{"formula": "beta-Si3N4", "case": "Mg_Si–O_N, most stable geometry for each charge state", "xc": "HSE06 hybrid DFT", "remark": "the supercell may bias an open shell's anisotropy; not checked against measurements", "algebraically smallest eigenvalue of Pij, the elastic dipole tensor, in the 0 charge state (positive if the crystal expands) [eV]": 10.4, "intermediate eigenvalue of the elastic dipole tensor in charge state 0 (positive for lattice expansion) [eV]": 12.4, "maximum eigenvalue of the elastic dipole tensor Pij for q = 0 (positive = expansive) [eV]": 14.9}
{"formula": "monoclinic HfO2", "sg": "P21/c", "case": "C_O–Mg_Hf, most stable geometry for each charge state", "xc": "DD-r2SCAN", "remark": "the supercell may bias an open shell's anisotropy; not checked against measurements", "algebraically smallest eigenvalue of Pij, the elastic dipole tensor, in the 0 charge state (positive if the crystal expands) [eV]": -4.3, "intermediate eigenvalue of the elastic dipole tensor in charge state 0 (positive for lattice expansion) [eV]": 1.7, "maximum eigenvalue of the elastic dipole tensor Pij for q = 0 (positive = expansive) [eV]": 8.2}
{"formula": "4H-SiC", "sg": "P63mc", "case": "Ga on Si's site, in its lowest form at each charge", "xc": "HSE06 hybrid DFT", "remark": "not checked against measurements", "lowest eigenvalue of the elastic dipole tensor in charge state -1, with the Fermi level at the VBM (positive for lattice expansion) [eV]": 5.3, "intermediate principal double-force moment of the defect (elastic dipole, positive = expansive), charge -1, Fermi level at the top of the valence band [eV]": 5.3, "largest principal elastic dipole component, q = -1, Fermi level referenced to and set at the VBM (positive sign for lattice dilation) [eV]": 9.2}
{"formula": "C", "sg": "Fd-3m", "case": "interstitial C next to interstitial C, in its lowest form at each charge", "xc": "r2SCAN meta-GGA", "lowest eigenvalue of the elastic dipole tensor in charge state +1, with the Fermi level at the VBM (positive for lattice expansion) [eV]": 18.7, "intermediate principal double-force moment of the defect (elastic dipole, positive = expansive), charge +1, Fermi level at the top of the valence band [eV]": 22.7, "largest principal elastic dipole component, q = +1, Fermi level referenced to and set at the VBM (positive sign for lattice dilation) [eV]": 121.5}
{"formula": "hexagonal La2O3", "sg": "P-3m1", "case": "N_i center, at the global minimum of its migration energy profile", "xc": "GGA-PBEsol", "remark": "not checked against measurements", "lowest eigenvalue of the elastic dipole tensor in charge state +3, with the Fermi level at the VBM (positive for lattice expansion) [eV]": 7.3, "intermediate principal double-force moment of the defect (elastic dipole, positive = expansive), charge +3, Fermi level at the top of the valence band [eV]": 8.8, "largest principal elastic dipole component, q = +3, Fermi level referenced to and set at the VBM (positive sign for lattice dilation) [eV]": 17.4}
{"formula": "MnP-type NiSi", "sg": "Pnma", "case": "Ni on Si's site", "xc": "r2SCAN meta-GGA", "remark": "not checked against measurements", "lowest eigenvalue of the elastic dipole tensor (positive for lattice expansion) [eV]": -5.0, "P2, elastic dipole tensor eigenvalue with P1 ≤ P2 ≤ P3 (positive for expansion) [eV]": -3.5, "maximum eigenvalue of the elastic dipole tensor Pij (positive = expansive) [eV]": 2.4}
{"formula": "L12 Al3Sc", "case": "Sb_Al center", "xc": "GGA-PBEsol", "remark": "not checked against measurements", "lowest eigenvalue of the elastic dipole tensor (positive for lattice expansion) [eV]": 4.4, "P2, elastic dipole tensor eigenvalue with P1 ≤ P2 ≤ P3 (positive for expansion) [eV]": 4.4, "maximum eigenvalue of the elastic dipole tensor Pij (positive = expansive) [eV]": 4.6}
{"formula": "wurtzite AlN", "sg": "P63mc", "case": "N_i center, most stable geometry for each charge state", "xc": "HSE06 hybrid DFT", "remark": "not checked against measurements", "lowest eigenvalue of the elastic dipole tensor in charge state +1, with the Fermi level at the VBM (positive for lattice expansion) [eV]": 9.2, "intermediate principal double-force moment of the defect (elastic dipole, positive = expansive), charge +1, Fermi level at the top of the valence band [eV]": 13.7, "largest principal elastic dipole component, q = +1, Fermi level referenced to and set at the VBM (positive sign for lattice dilation) [eV]": 22.3}
{"formula": "quartz (SiO2)", "sg": "P3221", "case": "Fe_i center, at the global minimum of its migration energy profile", "xc": "DD-r2SCAN", "remark": "the supercell may bias an open shell's anisotropy; not checked against measurements", "lowest eigenvalue of the elastic dipole tensor in charge state +2, with the Fermi level at the VBM (positive for lattice expansion) [eV]": -1.8, "intermediate principal double-force moment of the defect (elastic dipole, positive = expansive), charge +2, Fermi level at the top of the valence band [eV]": -0.7, "largest principal elastic dipole component, q = +2, Fermi level referenced to and set at the VBM (positive sign for lattice dilation) [eV]": 4.8}
{"formula": "cubic GaAs", "case": "Cu_Ga–H_i, most stable geometry for each charge state", "xc": "HSE06 hybrid DFT", "algebraically smallest eigenvalue of Pij, the elastic dipole tensor, in the 0 charge state (positive if the crystal expands) [eV]": -1.8, "intermediate eigenvalue of the elastic dipole tensor in charge state 0 (positive for lattice expansion) [eV]": 4.7, "maximum eigenvalue of the elastic dipole tensor Pij for q = 0 (positive = expansive) [eV]": 5.4}
{"formula": "InGaZnO4", "sg": "P2/m", "case": "Si on Ga's site next to interstitial O, with its cations ordered, in its lowest form at each charge", "xc": "HSE06 hybrid DFT", "remark": "not checked against measurements", "lowest eigenvalue of the elastic dipole tensor in charge state +1, with the Fermi level at the VBM (positive for lattice expansion) [eV]": -1.7, "intermediate principal double-force moment of the defect (elastic dipole, positive = expansive), charge +1, Fermi level at the top of the valence band [eV]": 2.5, "largest principal elastic dipole component, q = +1, Fermi level referenced to and set at the VBM (positive sign for lattice dilation) [eV]": 12.9}
{"formula": "c-Si", "case": "As_Si–C_i, most stable geometry for each charge state", "xc": "HSE06 hybrid DFT", "algebraically smallest eigenvalue of Pij, the elastic dipole tensor, in the 0 charge state (positive if the crystal expands) [eV]": -4.0, "intermediate eigenvalue of the elastic dipole tensor in charge state 0 (positive for lattice expansion) [eV]": 4.1, "maximum eigenvalue of the elastic dipole tensor Pij for q = 0 (positive = expansive) [eV]": 15.4}